Calculated properties

Within LAK on r²SCAN geometries, a Zn atom (bonded to 4 O; 3.19 Å from the defect) (the lower in coupling of 2 such) at an O vacancy holding two H (charge +2; as one H on metal and a hydroxyl; the missing O was bonded to 3 Zn; nearest metals Zn at 1.8 Å, Zn at 2.2 Å, Zn at 2.5 Å, Zn at 3.2 Å and In at 3.7 Å) in a-InGaZnO4 obtained at a quenching rate of 270 K ps⁻¹ (remark: such values missed their lab check; a learned potential made the glass) is found to have a ⁶⁷Zn quadrupolar coupling constant C_Q of 17.0 MHz.